Crystal	Case	Theory	Remark	Interaction energy at a separation of 0.15 Å [eV]	Interaction energy at a separation of 0.2 Å [eV]	Interaction energy at a separation of 0.25 Å [eV]	Interaction energy at a separation of 0.3 Å [eV]	Interaction energy at a separation of 0.35 Å [eV]	Interaction energy at a separation of 0.4 Å [eV]
isolated system of one neutral beryllium atom and one neutral tungsten atom	pair energy minus the sum of the isolated-atom energies, lowest state found	scalar-relativistic Hartree-Fock	not checked against measurements	8737.4	4814.1	2922.0	1908.1	1302.8	912.8